formula & space group & case & functional & DOS within ~0.4 eV of E_F [states/eV per atom] \\
\hline
monoclinic Ca2 Pt1 Rh1 Si2 & P2_1/m & +0.75% biaxial strain in the (001) plane & rSCAN & 0.526 \\